CuBaSF, (100)-oriented slab, approximately 8 Å thick, with H on the outermost F sites by N12-SX -> computed minimum direct band gap 2.736 eV
CuRb$_5$Sb$_2$ (R$\bar{3}$m) by HSE06 -> computed widest DOS gap near the Fermi level E$_F$ 1.219 eV, computed ε(lowest unoccupied) − ε(highest occupied) 1.219 eV
SnGe$_3$RuP$_4$ (P1) by PBEsol -> electron effective mass m* 0.20 m₀
K2UBr6 (Fm-3m) by PBEsol (remark: doubtful) -> density of states within about 0.4 eV of the Fermi energy 0.828 states/eV per atom, spin polarisation near the Fermi level 99.74 %
Nb2MoWSe8 (Pmm2) by GFN1-xTB (tight binding) -> density of states within about 0.4 eV of the Fermi energy 0.600 states/eV per atom, frequency of the highest optical mode at Γ in the computed cell 279.3 cm⁻¹, energy relative to the composition-weighted average of NbMoSe$_4$ and NbWSe$_4$ in their Pmma forms -1.091 meV per atom
Ge$_6$Si$_3$C (Cm), Bi at the Ge position (BiGe) (site 3 of 6), 1 in every 18 substituted by r²SCAN -> density of states within about 0.4 eV of the Fermi energy 0.170 states/eV per atom
Ga3Al4P6As (R3m), neutral Ga vacancy (next to 3 As and 1 P), 56-atom cell by r2SCAN+rVV10 (remark: doubtful: the moment doesn't fit the electron count, so bands are partly filled on this k-mesh) -> computed widest DOS gap near the Fermi level E$_F$ 0.778 eV, computed ε(lowest unoccupied) − ε(highest occupied) 0.000 eV
MgZn5O6 (Pm), neutral Zn vacancy (site 2 of 5), 24-atom cell by SCAN+rVV10 -> total magnetization of the cell 2 μ_B, max. atomic spin moment m$_s$ 0.393 μ_B
SrCoGe2 (R-3m), (11-20) surface, 8.0 Å film by HSE06 (remark: doubtful) -> max. atomic spin moment m$_s$ 1.903 μ_B
Mg2CdZn2S5 (I-4m2), (100) surface, 5.9 Å film by N12 (remark: doubtful: it includes the strain energy of another functional's geometry) -> surface energy 0.48 J/m²
GaAgAu$_2$Ba (I$\bar{4}$m2) by r2SCAN+SOC -> density of states within about 0.4 eV of the Fermi energy 0.406 states/eV per atom
NiPd$_2$ (C2/m) by LDA -> magnetization M 0.48 Bohr magnetons per atom
MoW$_2$HfSi$_7$As (Amm2), near pair by r²SCAN -> lattice parameter a 6.525 Å, b 6.524 Å, c-axis length 16.00 Å, closest separation of the As atom pair 2.729 Å
CsHO(010) (Pnma), 8.6-Å-thick slab by PBEsol -> electron affinity χ 0.85 eV
GaZn$_4$Zr$_5$ (P4/mmm) by PBEsol -> B$_0$ 114 GPa
ordered BaIn$_{2.5}$Ga$_{1.5}$ (C222), Al at the In position (AlIn) (site 2 of 4), 1 in every 15 substituted by r²SCAN -> density of states within about 0.4 eV of the Fermi energy 0.267 states/eV per atom
HgCu$_2$GeS$_2$Se$_2$ (C2) by r²SCAN -> lattice parameter a 12.11 Å, b 5.643 Å, c-axis length 5.657 Å
NiPt$_2$Y$_3$ (P2$_1$/m) by MACE-MPA-0 (machine-learned potential) -> Hill shear modulus 31.04 GPa, aggregate Young's modulus Y (VRH) 83.69 GPa, VRH Poisson's ratio 0.348, longitudinal sound velocity v$_l$ (polycrystalline) 3.839 km/s, polycrystalline shear wave velocity 1.853 km/s, Debye characteristic temperature from elastic data 221.6 K
SrRhAuGa2 (P4/nmm), neutral Rh-on-Au antisite, 30-atom cell by BEEF-vdW -> density of states within about 0.4 eV of the Fermi energy 0.413 states/eV per atom
ZnNi$_2$Sc(110) (P4/mmm), 11.0-Å-thick slab by LDA -> density of states within about 0.2 eV of the Fermi energy 0.488 states/eV per atom
Sn$_2$Pd$_3$Ca$_2$ (R3m), neutral Ca vacancy defect (VCa) (13-fold site), 28-atom simulation cell, with respect to the elemental phases by MS-PBEl (remark: doubtful: it includes the strain energy of another functional's geometry) -> defect formation energy 0.86 eV
In$_8$Ag(101) (I4/mmm), 8.2-Å-thick slab by HSE03 (remark: doubtful: the cells may differ in a second way, such as a distortion that only some of them made, so their differences needn't come from the stated change) -> work function Φ 3.78 eV
GaCo$_3$Sc$_2$ (R$\bar{3}$m), neutral Ga vacancy defect (VGa), supercell size: 24 atoms by r²SCAN -> mean outward NN displacement Δr around the defect -0.090 Å, maximum atomic displacement in the host lattice 0.090 Å
Ga$_2$S$_2$Te, Bi at the Te position (BiTe) in a sheet, 1 in every 12 substituted by HSE06 (remark: doubtful) -> work function Φ 5.31 eV
Mg3La2Zn3 (R3m), (11-20) surface, 12.5 Å film by HSE06 (remark: doubtful: it includes the strain energy of another functional's geometry) -> surface energy 0.95 J/m²
Ca2SnO4 (Pbam), V substituting for Ca, 1 in 8 by HSE06 -> substitution energy 1.81 eV
YbCsS$_2$ (P6$_3$/mmc), Se at the S position (SeS), 1 in every 16 substituted by r²SCAN -> density of states within about 0.4 eV of the Fermi energy 2.665 states/eV per atom
NaRbS(100) (P4/nmm), 9.3-Å-thick slab by SCAN (remark: doubtful: it includes the strain energy of another functional's geometry) -> surface energy 0.40 J/m²
Al$_3$Cu$_2$ (P$\bar{3}$m1), Na at the Al position (NaAl) (11-fold site), 1 in every 27 substituted by r2SCAN+SOC -> density of states within about 0.4 eV of the Fermi energy 0.233 states/eV per atom
MgO$_8$Cl$_2$ (P2$_1$/c), neutral O vacancy defect (VO) (site 4 of 4), 44-atom simulation cell, with respect to the elemental phases by SCAN (remark: doubtful: it includes the strain energy of another functional's geometry) -> defect formation energy 0.88 eV
NbZr$_3$HfN$_5$ (Imm2) by SevenNet-l3i5 (machine-learned potential) -> B$_0$ 264 GPa
MoTa$_5$(010) (Cmmm), 20.8-Å-thick slab by PBEsol -> density of states within about 0.2 eV of the Fermi energy 1.149 states/eV per atom